First-principles data

[HSE06] Na-doped, O-deficient tetragonal Hf0.5Zr0.5O2 (P42/nmc) with Na on 6.25% of cation sites and compensating vacancies on 4.69% of O sites, cell and ions relaxed to zero stress, single Hf15Zr15Na2O61 SQS cell (remark: not checked against measurements; the tetragonal cell is distorted, and is tetragonal only on average): shortest pseudocubic lattice parameter = 5.099 Å, intermediate pseudo-cubic cell parameter = 5.105 Å, longest pseudocubic lattice constant = 5.122 Å
[r2SCAN] calcium and tantalum co-doped tetragonal-phase HfO2 (P42/nmc), at 3.12% and 6.25% of cation sites, respectively, cell and ions relaxed to zero stress, single Hf29Ta2CaO64 SQS cell (remark: not checked against measurements; the tetragonal cell is distorted, and is tetragonal only on average): shortest pseudocubic lattice parameter = 5.088 Å, intermediate pseudo-cubic cell parameter = 5.093 Å, longest pseudocubic lattice constant = 5.148 Å
[r2SCAN] Nd-doped orthorhombic Pbcn HfO2 with 6.25% of cation sites doped and charge-compensating O vacancies on 1.56% of O sites, ε_xx = ε_yy = +2% referred to the polar phase's (111) plane, this phase's own lowest-energy orientation, one SQS realization, Hf30Nd2O63 (remark: not checked against measurements): shortest pseudocubic lattice parameter = 5.053 Å, intermediate pseudo-cubic cell parameter = 5.230 Å, longest pseudocubic lattice constant = 5.537 Å